First-principles data

| formula | space group | method | result |
|---|---|---|---|
| SnFe6Sc12 | No. 204 | DFT (r2SCAN) | Sc 3d partial density of states at the Fermi level per eV per Sc atom 0.77; Fe 3d partial density of states at the Fermi level per eV per Fe atom 0.65; Sn 5s partial density of states at the Fermi level per eV per Sn atom 0.008; Sn 5p partial density of states at the Fermi level per eV per Sn atom 0.18 |
| Au2P3 | C2/m | DFT (r2SCAN) | Au 5d partial density of states at the Fermi level per eV per Au atom 0.010; P 3p partial density of states at the Fermi level per eV per P atom 0.010 |
| Eu2ScMoO6 | P21/c | r²SCAN+U | Eu 5d partial density of states at the Fermi level per eV per Eu atom 0.019; Eu 4f partial density of states at the Fermi level per eV per Eu atom 4.39; Sc 3d partial density of states at the Fermi level per eV per Sc atom 0.021; Mo 4d partial density of states at the Fermi level per eV per Mo atom 0.15; O 2p partial density of states at the Fermi level per eV per O atom 0.084 |
| MnCuKBr5 | No. 15 | r²SCAN+U+rVV10 | Cu 3d partial density of states at the Fermi level per eV per Cu atom 0.24; Mn 3d partial density of states at the Fermi level per eV per Mn atom 0.037; Br 4p partial density of states at the Fermi level per eV per Br atom 0.065 |